| Formula | Space group | Theory | Remark | Formation energy [eV/atom] |
|---|---|---|---|---|
| triclinic In₂AsPSe₆Te₂ | P1, no. 1 | vdW-DF-cx | doubtful: it includes the strain energy of another functional's geometry | -0.1 |
| trigonal Tl₂Al₂SeTe₃ | P3m1, no. 156 | optB86b-vdW | doubtful: it includes the strain energy of another functional's geometry | -0.2 |
| Al4GeO8 | C2/m | DFT-LDA | doubtful: it includes the strain energy of another functional's geometry | -3.1 |
| AlRu2B2 | P4/mbm | MACE-MPA-0 (machine-learned potential) | doubtful: it relaxed to a cell whose proportions differ from the given one's by over 8% | -0.4 |
| cubic LiAgPtSn | F4̄3m, no. 216 | DFT-LDA | - | -0.5 |
| monoclinic BaAg₂SiSTe₃ | Cm, no. 8 | HSE | - | -0.7 |
| PbCd2S3 | Imm2 | DFT-LDA | doubtful: it includes the strain energy of another functional's geometry | -0.5 |
| hexagonal Nb₄GePN₂ | P6̄m2, no. 187 | PET-OMat-S (machine-learned potential) | - | -0.8 |
| Hf2Zr2GeSi | C2 | r²SCAN+D3(BJ)-ATM | - | -0.8 |
| pseudobrookite Sc₂TiO₅ | - | GGA-PBEsol | - | -3.5 |
| ScMo2B4 | Immm | GGA-PBEsol | - | -0.7 |
| CuFeSb | P4/nmm | HSE | - | -0.1 |